Relaxed structures from a DFT study of the reaction O-Sn(iPr)(NMe2)2* + H2O → O-Sn(iPr)(NMe2)(OH)* + HNMe2 (co-reactant's ligand exchange; following O-H* + Sn(iPr)(NMe2)3 → O-Sn(iPr)(NMe2)2* + HNMe2; the grafted Sn is bonded to one O and two OH of the surface) on hydroxylated β-Ga2O3(010), with 5.8 terminal OH and 5.8 bridging OH per nm²

They can include metastable forms and reference structures, such as a clean host or a free molecule. Learned potentials proposed many of the starting structures, and made any amorphous part.

A slab (C7Ga48H50N2O88Sn), relaxed in r2SCAN+rVV10 with the first 64 atoms held:
196
Lattice="11.595 0 0 -2.9132 11.8541 0 0 0 30" pbc="T T F"
H 0.086 2.013 6
H 5.876 2.017 6.003
H 3.481 5.823 6.08
H 9.279 5.826 6.08
H 0.776 6.104 6.14
H 6.575 6.106 6.142
H 3.143 9.469 6.338
H 8.938 9.467 6.337
O 2.661 6.245 6.366
O 8.458 6.245 6.366
O -0.102 5.953 6.536
O 5.697 5.956 6.538
O 8.56 10.249 6.75
O 2.764 10.25 6.752
O -0.211 1.915 6.909
O 5.583 1.913 6.912
H -0.789 7.461 7.334
H 5.008 7.463 7.335
H 4.661 0.448 7.402
H 10.461 0.448 7.402
H -1.98 11.414 7.382
H 3.818 11.414 7.382
H 4.384 3.201 7.571
H 10.173 3.206 7.567
Ga 0.117 4.928 8.009
Ga 5.914 4.929 8.009
Ga 2.827 6.977 7.999
Ga 8.624 6.977 8
O 1.466 0.061 8.066
O 7.262 0.062 8.067
O -1.32 7.886 8.054
O 4.476 7.888 8.054
O 1.3 11.826 8.138
O 7.098 11.827 8.137
O 1.547 3.789 8.156
O 7.344 3.789 8.156
O 4.306 3.982 8.152
O 10.102 3.982 8.155
O 1.374 8.075 8.206
O 7.172 8.075 8.206
Ga 1.709 9.922 8.244
Ga 7.506 9.922 8.244
Ga 1.116 1.959 8.26
Ga 6.912 1.959 8.261
Ga 2.921 4.041 9.534
Ga 8.717 4.042 9.535
Ga 4.236 1.048 9.644
Ga 10.034 1.049 9.644
O 2.686 2.036 9.598
O 8.483 2.036 9.598
O 0.06 5.902 9.586
O 5.857 5.903 9.587
O 2.857 5.961 9.554
O 8.654 5.961 9.554
Ga -0.03 7.827 9.558
Ga 5.768 7.827 9.558
O 0.17 9.834 9.603
O 5.967 9.835 9.604
Ga -1.381 10.825 9.586
Ga 4.416 10.825 9.586
O 2.834 9.941 9.747
O 8.632 9.941 9.747
O 0.026 1.931 9.768
O 5.823 1.93 9.769
O 9.943 3.985 11.05
O -1.29 7.89 11.039
O 1.545 3.847 11.127
O 7.336 3.87 11.134
O 4.162 3.989 11.052
Ga -0.034 4.834 11.063
Ga 5.763 4.88 11.126
Ga 2.906 7.008 11.058
Ga 8.698 7.013 11.065
O 4.521 7.868 11.06
O 1.334 8.014 11.137
O 4.28 0.042 11.18
O 10.059 0.044 11.183
Ga 1.329 1.87 11.213
Ga 7.12 1.883 11.211
O 7.125 8.007 11.151
Ga 1.55 9.988 11.208
Ga 7.342 9.984 11.215
O -1.401 11.812 11.154
O 4.389 11.822 11.151
O 2.775 2.054 12.641
Ga 3.003 4.039 12.563
Ga 8.754 4.074 12.555
O 0.052 5.907 12.56
O 2.827 5.958 12.564
O 8.629 5.989 12.596
Ga -0.121 7.822 12.561
Ga 5.675 7.802 12.619
O 0.094 9.806 12.635
O 5.892 9.797 12.648
Ga 4.35 1.07 12.708
Ga 10.125 1.076 12.714
O 0.158 1.904 12.722
O 5.947 1.957 12.728
O 8.549 2.081 12.651
O 5.846 5.886 12.675
O 2.715 9.933 12.744
O 8.499 9.93 12.749
Ga -1.487 10.801 12.701
Ga 4.326 10.809 12.697
O 10.063 3.984 13.977
O -1.386 7.88 14.038
O 1.588 3.843 14.121
O 4.28 3.982 14.053
Ga 0.061 4.866 14.056
Ga 2.854 6.998 14.076
Ga 8.62 7.003 14.128
O 4.45 7.849 14.083
O 4.274 0.043 14.23
O 7.262 0.005 14.217
O 10.051 0.035 14.23
Ga 1.392 1.868 14.231
Ga 7.185 1.94 14.214
O 7.397 3.96 14.213
O 1.278 7.975 14.157
O 7.061 7.961 14.224
Ga 1.438 9.974 14.212
Ga 7.208 9.963 14.23
Ga 5.816 4.967 14.301
O -1.439 11.815 14.252
Ga 3.089 3.985 15.483
Ga 8.982 3.99 15.498
O 2.647 5.816 15.487
O 0.033 5.936 15.545
Ga -0.216 7.857 15.517
O 0.037 1.931 15.649
O 2.784 2.137 15.621
O 8.564 2.155 15.604
O 0.052 9.73 15.565
O 5.785 9.757 15.581
O 5.86 1.981 15.712
O 8.69 5.907 15.658
Ga 5.578 7.862 15.716
O 8.509 9.929 15.743
Ga 4.231 1.042 15.782
Ga 10.002 1.03 15.782
O 2.704 9.953 15.792
Ga -1.415 10.793 15.797
Ga 4.358 10.858 15.768
O 5.692 5.926 15.87
H -0.081 2.756 16.166
H 3.038 6.404 16.197
H -0.349 5.452 16.31
H 9.254 6.348 16.33
H 6.422 1.627 16.434
H 7.979 10.322 16.471
H 2.144 10.438 16.451
O 3.855 7.554 16.729
O 10.378 4.008 16.799
H 3.279 8.3 16.932
H 6.815 3.716 16.981
O -1.038 7.565 17.136
O 3.84 4.267 17.199
O 4.397 0.036 17.287
O 7.263 0.032 17.28
O 10.136 0.059 17.301
O -1.237 11.486 17.455
H 8.285 8.27 17.643
H 0.583 11.726 17.634
H 0.907 0.149 17.719
H 4.077 3.5 17.733
H 10.12 3.844 17.71
N 6.238 7.768 17.74
H -1.189 8.363 17.65
H 3.503 11.783 17.739
H 6.334 11.839 17.685
H 7.939 6.537 17.75
C 7.197 3.817 17.998
H 8.194 4.299 17.957
Sn 5.011 5.968 17.953
C 7.634 7.52 18.095
H 4.754 9.186 18.286
H 6.414 9.784 18.334
H 7.359 2.8 18.389
H 1.823 6.703 18.49
C 5.779 8.916 18.53
N 6.278 4.571 18.798
H 2.67 8.148 19.059
H 7.773 7.555 19.182
C 2.409 7.12 19.315
H 2.527 4.405 19.519
C 3.629 6.267 19.638
H 5.83 8.699 19.605
C 6.804 4.817 20.123
H 7.796 5.301 20.108
C 3.206 4.914 20.206
H 1.743 7.165 20.185
H 4.052 4.25 20.392
H 4.236 6.793 20.385
H 6.916 3.873 20.677
H 6.133 5.455 20.702
H 2.671 5.051 21.152

A slab (C7Ga48H52N2O89Sn), relaxed in r2SCAN+rVV10 with the first 64 atoms held:
199
Lattice="11.595 0 0 -2.9132 11.8541 0 0 0 30" pbc="T T F"
H 0.086 2.013 6
H 5.876 2.017 6.003
H 3.481 5.823 6.08
H 9.279 5.826 6.08
H 0.776 6.104 6.14
H 6.575 6.106 6.142
H 3.143 9.469 6.338
H 8.938 9.467 6.337
O 2.661 6.245 6.366
O 8.458 6.245 6.366
O -0.102 5.953 6.536
O 5.697 5.956 6.538
O 8.56 10.249 6.75
O 2.764 10.25 6.752
O -0.211 1.915 6.909
O 5.583 1.913 6.912
H -0.789 7.461 7.334
H 5.008 7.463 7.335
H 4.661 0.448 7.402
H 10.461 0.448 7.402
H -1.98 11.414 7.382
H 3.818 11.414 7.382
H 4.384 3.201 7.571
H 10.173 3.206 7.567
Ga 0.117 4.928 8.009
Ga 5.914 4.929 8.009
Ga 2.827 6.977 7.999
Ga 8.624 6.977 8
O 1.466 0.061 8.066
O 7.262 0.062 8.067
O -1.32 7.886 8.054
O 4.476 7.888 8.054
O 1.3 11.826 8.138
O 7.098 11.827 8.137
O 1.547 3.789 8.156
O 7.344 3.789 8.156
O 4.306 3.982 8.152
O 10.102 3.982 8.155
O 1.374 8.075 8.206
O 7.172 8.075 8.206
Ga 1.709 9.922 8.244
Ga 7.506 9.922 8.244
Ga 1.116 1.959 8.26
Ga 6.912 1.959 8.261
Ga 2.921 4.041 9.534
Ga 8.717 4.042 9.535
Ga 4.236 1.048 9.644
Ga 10.034 1.049 9.644
O 2.686 2.036 9.598
O 8.483 2.036 9.598
O 0.06 5.902 9.586
O 5.857 5.903 9.587
O 2.857 5.961 9.554
O 8.654 5.961 9.554
Ga -0.03 7.827 9.558
Ga 5.768 7.827 9.558
O 0.17 9.834 9.603
O 5.967 9.835 9.604
Ga -1.381 10.825 9.586
Ga 4.416 10.825 9.586
O 2.834 9.941 9.747
O 8.632 9.941 9.747
O 0.026 1.931 9.768
O 5.823 1.93 9.769
O 4.163 3.989 11.049
Ga 2.904 7.015 11.046
O -1.288 7.891 11.039
O 1.539 3.85 11.125
O 7.337 3.873 11.142
O 9.932 3.995 11.072
Ga -0.044 4.841 11.073
Ga 5.768 4.878 11.13
Ga 8.701 7.009 11.065
O 4.518 7.872 11.057
O 1.334 8.017 11.137
O 7.123 8.001 11.148
O 4.393 11.823 11.149
O 4.278 0.047 11.183
O 10.063 0.039 11.179
Ga 1.324 1.871 11.214
Ga 7.123 1.892 11.213
Ga 1.549 9.994 11.206
Ga 7.343 9.981 11.21
O -1.405 11.814 11.152
Ga 2.989 4.042 12.544
O 2.824 5.96 12.548
O 2.769 2.059 12.644
O 8.553 2.078 12.639
Ga 8.754 4.079 12.613
O 0.043 5.908 12.575
O 8.624 6.001 12.599
Ga -0.119 7.825 12.561
Ga 5.68 7.795 12.604
O 0.101 9.815 12.63
O 5.897 9.787 12.648
Ga 4.353 1.081 12.708
Ga 10.122 1.073 12.708
O 0.149 1.912 12.721
O 5.954 1.956 12.733
O 5.833 5.883 12.688
O 2.719 9.938 12.741
O 8.509 9.9 12.735
Ga -1.489 10.793 12.692
Ga 4.333 10.807 12.69
O 4.263 3.982 14.04
Ga 2.844 7.015 14.039
O -1.379 7.919 14.035
O 1.558 3.853 14.123
O 10.006 4.008 14.065
Ga 0.004 4.87 14.084
Ga 8.641 7.008 14.127
O 4.443 7.863 14.069
O 1.287 8.001 14.148
O 4.285 0.058 14.238
Ga 1.378 1.867 14.23
Ga 7.22 1.948 14.211
O 7.389 3.955 14.22
O 7.057 7.949 14.237
Ga 7.226 9.944 14.22
Ga 1.443 9.992 14.204
O -1.431 11.812 14.238
O 4.354 11.851 14.211
O 7.166 11.851 14.2
Ga 5.819 4.931 14.304
Ga 3.046 3.991 15.433
O 8.62 2.083 15.539
O 2.661 5.84 15.457
O 0.068 5.985 15.545
Ga -0.211 7.877 15.517
O 2.782 2.144 15.62
O 0.078 9.749 15.571
O 5.8 9.751 15.602
O 0.074 1.896 15.667
O 5.89 1.997 15.72
Ga 8.932 3.995 15.7
O 8.744 5.969 15.658
Ga 5.565 7.865 15.671
O 8.53 9.92 15.738
Ga 10.05 0.994 15.75
Ga 4.253 1.08 15.777
O 2.723 9.969 15.811
Ga -1.399 10.802 15.784
Ga 4.384 10.878 15.767
O 5.619 5.918 15.883
H -0.108 2.755 16.148
H 2.976 6.436 16.18
H -0.309 5.446 16.289
H 9.284 6.43 16.331
H 6.453 1.602 16.418
H 8 10.328 16.461
H 2.157 10.467 16.454
O -0.972 4 16.735
O 3.837 7.641 16.736
H 3.26 8.42 16.789
O 3.855 4.213 17.154
O -1.002 7.636 17.166
O 10.161 0.023 17.285
O 4.404 0.085 17.3
O 7.262 0.051 17.291
O 7.995 3.915 17.367
H 8.269 8.101 17.406
H 7.92 2.96 17.48
O -1.228 11.483 17.451
H -1.161 8.463 17.632
H 0.583 11.751 17.614
H 0.925 0.172 17.69
H 10.348 3.943 17.655
H 7.909 6.406 17.742
H 3.49 11.783 17.725
H 6.358 11.815 17.664
H 3.509 3.603 17.812
N 6.236 7.693 17.762
Sn 4.864 6.021 17.865
C 7.655 7.428 18.005
H 1.712 5.406 18.138
H 6.508 9.728 18.209
H 5.545 2.775 18.262
H 1.744 7.152 18.339
H 4.836 9.178 18.34
H 7.038 4.487 18.363
C 5.871 8.896 18.52
C 1.924 6.204 18.851
N 6.196 4.625 19.023
H 7.92 7.6 19.056
C 5.702 3.253 19.226
C 3.33 6.14 19.437
H 6.012 8.747 19.598
H 1.178 6.138 19.652
H 6.441 2.674 19.789
H 4.768 3.252 19.794
H 3.457 5.181 19.956
H 3.411 8.245 19.951
H 6.879 6.254 20.184
C 6.602 5.21 20.308
C 3.545 7.274 20.431
H 7.46 4.668 20.716
H 4.534 7.266 20.892
H 5.779 5.147 21.023
H 2.804 7.212 21.237

A slab (C7Ga48H52N2O89Sn), relaxed in r2SCAN+rVV10 with the first 64 atoms held:
199
Lattice="11.595 0 0 -2.9132 11.8541 0 0 0 30" pbc="T T F"
H 0.086 2.013 6
H 5.876 2.017 6.003
H 3.481 5.823 6.08
H 9.279 5.826 6.08
H 0.776 6.104 6.14
H 6.575 6.106 6.142
H 3.143 9.469 6.338
H 8.938 9.467 6.337
O 2.661 6.245 6.366
O 8.458 6.245 6.366
O -0.102 5.953 6.536
O 5.697 5.956 6.538
O 8.56 10.249 6.75
O 2.764 10.25 6.752
O -0.211 1.915 6.909
O 5.583 1.913 6.912
H -0.789 7.461 7.334
H 5.008 7.463 7.335
H 4.661 0.448 7.402
H 10.461 0.448 7.402
H -1.98 11.414 7.382
H 3.818 11.414 7.382
H 4.384 3.201 7.571
H 10.173 3.206 7.567
Ga 0.117 4.928 8.009
Ga 5.914 4.929 8.009
Ga 2.827 6.977 7.999
Ga 8.624 6.977 8
O 1.466 0.061 8.066
O 7.262 0.062 8.067
O -1.32 7.886 8.054
O 4.476 7.888 8.054
O 1.3 11.826 8.138
O 7.098 11.827 8.137
O 1.547 3.789 8.156
O 7.344 3.789 8.156
O 4.306 3.982 8.152
O 10.102 3.982 8.155
O 1.374 8.075 8.206
O 7.172 8.075 8.206
Ga 1.709 9.922 8.244
Ga 7.506 9.922 8.244
Ga 1.116 1.959 8.26
Ga 6.912 1.959 8.261
Ga 2.921 4.041 9.534
Ga 8.717 4.042 9.535
Ga 4.236 1.048 9.644
Ga 10.034 1.049 9.644
O 2.686 2.036 9.598
O 8.483 2.036 9.598
O 0.06 5.902 9.586
O 5.857 5.903 9.587
O 2.857 5.961 9.554
O 8.654 5.961 9.554
Ga -0.03 7.827 9.558
Ga 5.768 7.827 9.558
O 0.17 9.834 9.603
O 5.967 9.835 9.604
Ga -1.381 10.825 9.586
Ga 4.416 10.825 9.586
O 2.834 9.941 9.747
O 8.632 9.941 9.747
O 0.026 1.931 9.768
O 5.823 1.93 9.769
O 9.943 3.985 11.048
O -1.29 7.891 11.039
O 1.544 3.847 11.128
O 7.335 3.869 11.135
O 4.162 3.988 11.054
Ga -0.033 4.835 11.064
Ga 5.762 4.88 11.127
Ga 2.907 7.011 11.054
Ga 8.699 7.013 11.064
O 4.522 7.869 11.061
O 1.335 8.017 11.137
O 4.281 0.043 11.182
O 10.059 0.043 11.183
Ga 1.328 1.871 11.214
Ga 7.119 1.883 11.212
O 7.126 8.006 11.151
Ga 1.549 9.99 11.207
Ga 7.342 9.984 11.215
O -1.401 11.813 11.152
O 4.389 11.821 11.151
O 2.774 2.053 12.641
Ga 3.003 4.04 12.567
Ga 8.755 4.073 12.553
O 0.05 5.91 12.56
O 2.828 5.96 12.556
O 8.629 5.988 12.594
Ga -0.121 7.825 12.561
Ga 5.679 7.801 12.621
O 0.092 9.811 12.635
O 5.893 9.796 12.649
Ga 4.348 1.07 12.712
Ga 10.126 1.073 12.715
O 0.158 1.902 12.723
O 5.947 1.955 12.73
O 8.549 2.08 12.651
O 5.846 5.884 12.678
O 2.713 9.937 12.746
O 8.498 9.928 12.75
Ga -1.491 10.803 12.699
Ga 4.327 10.807 12.695
O 10.065 3.982 13.974
O -1.389 7.884 14.036
O 1.585 3.844 14.119
O 4.273 3.98 14.06
Ga 0.061 4.869 14.056
Ga 2.852 7.009 14.06
Ga 8.619 7.002 14.125
O 4.45 7.854 14.079
O 4.276 0.047 14.241
O 7.264 0.002 14.217
O 10.05 0.031 14.23
Ga 1.396 1.871 14.231
Ga 7.188 1.939 14.213
O 7.396 3.957 14.214
O 1.273 7.983 14.151
O 7.06 7.958 14.226
Ga 1.433 9.978 14.212
Ga 7.208 9.956 14.235
O -1.438 11.816 14.249
Ga 5.812 4.961 14.303
Ga 3.08 4.001 15.496
Ga 8.982 3.989 15.492
O 2.63 5.832 15.461
O 0.024 5.937 15.546
Ga -0.221 7.858 15.517
O 2.782 2.144 15.617
O 8.567 2.153 15.602
O 0.055 9.73 15.572
O 5.787 9.746 15.588
O 0.041 1.928 15.653
O 5.872 1.977 15.722
O 8.691 5.906 15.652
Ga 5.561 7.849 15.727
O 8.51 9.937 15.749
Ga 10.006 1.029 15.781
Ga 4.233 1.062 15.785
O 2.707 9.955 15.798
Ga -1.415 10.795 15.792
Ga 4.366 10.854 15.764
O 5.682 5.911 15.878
H -0.076 2.754 16.169
H 3.018 6.412 16.18
H -0.354 5.456 16.314
H 9.258 6.35 16.321
H 6.436 1.595 16.43
H 7.982 10.341 16.475
H 2.149 10.438 16.456
O 3.841 7.558 16.72
O 10.368 4.006 16.803
H 3.259 8.314 16.866
H 6.831 3.683 17.009
O -1.064 7.561 17.125
O 3.769 4.297 17.215
O 7.269 0.046 17.27
O 4.391 0.06 17.31
O 10.138 0.051 17.296
O -1.198 11.485 17.447
H 8.242 8.292 17.629
H -1.227 8.354 17.642
H 0.558 11.72 17.606
H 0.999 0.219 17.711
H 10.114 3.825 17.711
H 7.936 6.554 17.718
N 6.209 7.742 17.748
H 6.336 11.829 17.678
H 3.858 3.505 17.812
H 3.548 11.725 17.772
H 8.17 4.438 17.922
C 7.241 3.849 18.007
Sn 4.971 5.933 17.959
C 7.614 7.523 18.082
H 4.698 9.11 18.341
H 6.337 9.773 18.302
H 7.523 2.865 18.412
H 4.643 1.557 18.524
H 1.804 6.613 18.469
C 5.745 8.886 18.541
N 6.261 4.515 18.833
O 4.386 2.398 18.938
H 2.589 8.127 18.938
H 5.176 2.989 19.016
H 7.77 7.551 19.167
C 2.368 7.109 19.264
H 5.853 8.689 19.615
H 2.612 4.401 19.697
C 3.618 6.326 19.651
C 6.823 4.851 20.133
H 7.775 5.397 20.057
H 1.699 7.186 20.129
C 3.23 5.026 20.346
H 4.218 6.937 20.337
H 7.017 3.94 20.715
H 4.085 4.423 20.65
H 6.129 5.464 20.711
H 2.641 5.248 21.244

A slab (C7Ga48H52N2O89Sn), relaxed in r2SCAN+rVV10 with the first 64 atoms held:
199
Lattice="11.595 0 0 -2.9132 11.8541 0 0 0 30" pbc="T T F"
H 0.086 2.013 6
H 5.876 2.017 6.003
H 3.481 5.823 6.08
H 9.279 5.826 6.08
H 0.776 6.104 6.14
H 6.575 6.106 6.142
H 3.143 9.469 6.338
H 8.938 9.467 6.337
O 2.661 6.245 6.366
O 8.458 6.245 6.366
O -0.102 5.953 6.536
O 5.697 5.956 6.538
O 8.56 10.249 6.75
O 2.764 10.25 6.752
O -0.211 1.915 6.909
O 5.583 1.913 6.912
H -0.789 7.461 7.334
H 5.008 7.463 7.335
H 4.661 0.448 7.402
H 10.461 0.448 7.402
H -1.98 11.414 7.382
H 3.818 11.414 7.382
H 4.384 3.201 7.571
H 10.173 3.206 7.567
Ga 0.117 4.928 8.009
Ga 5.914 4.929 8.009
Ga 2.827 6.977 7.999
Ga 8.624 6.977 8
O 1.466 0.061 8.066
O 7.262 0.062 8.067
O -1.32 7.886 8.054
O 4.476 7.888 8.054
O 1.3 11.826 8.138
O 7.098 11.827 8.137
O 1.547 3.789 8.156
O 7.344 3.789 8.156
O 4.306 3.982 8.152
O 10.102 3.982 8.155
O 1.374 8.075 8.206
O 7.172 8.075 8.206
Ga 1.709 9.922 8.244
Ga 7.506 9.922 8.244
Ga 1.116 1.959 8.26
Ga 6.912 1.959 8.261
Ga 2.921 4.041 9.534
Ga 8.717 4.042 9.535
Ga 4.236 1.048 9.644
Ga 10.034 1.049 9.644
O 2.686 2.036 9.598
O 8.483 2.036 9.598
O 0.06 5.902 9.586
O 5.857 5.903 9.587
O 2.857 5.961 9.554
O 8.654 5.961 9.554
Ga -0.03 7.827 9.558
Ga 5.768 7.827 9.558
O 0.17 9.834 9.603
O 5.967 9.835 9.604
Ga -1.381 10.825 9.586
Ga 4.416 10.825 9.586
O 2.834 9.941 9.747
O 8.632 9.941 9.747
O 0.026 1.931 9.768
O 5.823 1.93 9.769
O 9.944 3.983 11.049
O -1.29 7.887 11.046
O 1.545 3.855 11.128
O 7.339 3.868 11.135
O 4.16 3.995 11.056
Ga -0.035 4.838 11.068
Ga 5.765 4.878 11.125
Ga 2.904 7.007 11.063
Ga 8.698 7.01 11.065
O 4.523 7.862 11.068
O 1.329 8.009 11.133
O 7.126 8.003 11.15
O 4.395 11.823 11.146
O 4.275 0.048 11.182
O 10.062 0.04 11.183
Ga 1.328 1.877 11.213
Ga 7.123 1.882 11.209
Ga 1.542 9.99 11.194
Ga 7.342 9.979 11.214
O -1.402 11.817 11.151
O 2.77 2.069 12.64
Ga 3.001 4.054 12.569
Ga 8.76 4.065 12.556
O 0.042 5.905 12.571
O 2.827 5.971 12.581
O 8.638 5.983 12.596
Ga -0.118 7.819 12.567
Ga 5.677 7.791 12.629
O 0.088 9.805 12.624
O 5.893 9.784 12.65
Ga 4.345 1.087 12.707
Ga 10.131 1.07 12.715
O 0.156 1.914 12.721
O 5.95 1.955 12.724
O 8.553 2.075 12.651
O 5.86 5.879 12.675
O 2.712 9.928 12.709
O 8.504 9.921 12.743
Ga -1.49 10.806 12.696
Ga 4.325 10.796 12.68
O 10.065 3.976 13.984
O 1.587 3.861 14.136
O 4.282 3.991 14.054
Ga 0.053 4.877 14.076
Ga 2.856 7.005 14.103
Ga 8.628 6.998 14.122
O 4.47 7.82 14.116
O -1.381 7.88 14.07
O 1.266 7.964 14.149
O 10.067 0.02 14.227
O 4.267 0.055 14.223
Ga 1.395 1.886 14.23
Ga 7.182 1.917 14.211
O 7.394 3.937 14.219
O 7.072 7.952 14.22
Ga 7.217 9.947 14.225
Ga 1.435 9.997 14.174
O -1.449 11.831 14.24
O 4.368 11.84 14.201
Ga 5.825 4.965 14.304
Ga 3.109 3.982 15.496
Ga 8.971 3.954 15.497
O 2.658 5.82 15.522
Ga -0.18 7.885 15.523
O 0.06 9.772 15.526
O 0.033 1.934 15.646
O 2.789 2.136 15.61
O 8.564 2.122 15.607
O 8.679 5.878 15.64
O -0.001 5.955 15.57
O 5.824 9.747 15.6
O 2.786 9.873 15.569
O 5.867 1.91 15.707
Ga 5.597 7.853 15.744
O 8.537 9.899 15.726
Ga 4.368 10.825 15.74
Ga 4.223 1.004 15.803
Ga 10.012 1.012 15.779
Ga -1.412 10.816 15.782
O 5.714 5.923 15.873
H -0.084 2.756 16.166
H 3.048 6.398 16.243
H -0.336 5.452 16.345
H 9.258 6.256 16.319
H 6.427 1.543 16.424
H 2.368 9.621 16.422
H 8.002 10.267 16.46
O 10.366 4.015 16.808
O 3.881 7.511 16.83
H 6.595 3.54 17.027
O 3.947 4.215 17.184
O 10.154 0.055 17.309
O -0.663 7.751 17.306
O 4.307 11.826 17.267
O 4.246 0.176 17.421
H 3.391 8.132 17.388
H 8.38 8.161 17.461
O -1.322 11.464 17.468
H -1.078 8.562 17.624
H 0.765 0.037 17.728
H 3.306 0.114 17.696
H 4.083 3.432 17.73
H 10.117 3.797 17.711
H 8.13 4.117 17.724
N 6.321 7.746 17.742
H 3.47 11.699 17.735
H 6.355 11.815 17.693
H 7.98 6.458 17.772
C 7.125 3.708 17.962
Sn 5.066 5.943 17.977
C 7.734 7.485 18.026
H 1.017 8.757 17.954
O 1.826 9.299 18.023
H 1.527 10.232 17.955
H 1.895 6.417 18.119
H 4.886 9.204 18.338
H 6.556 9.761 18.33
H 7.304 2.726 18.428
C 5.912 8.904 18.547
N 6.39 4.596 18.807
H 2.05 4.873 18.947
C 2.165 5.953 19.069
H 7.95 7.623 19.091
C 3.57 6.308 19.554
H 5.992 8.686 19.619
H 3.618 7.391 19.712
H 8.166 5.224 19.797
H 1.425 6.283 19.806
C 7.125 4.924 20.009
H 6.657 5.747 20.55
H 7.169 4.062 20.691
H 4.033 4.519 20.712
C 3.87 5.589 20.864
H 4.748 5.986 21.372
H 3.022 5.696 21.551
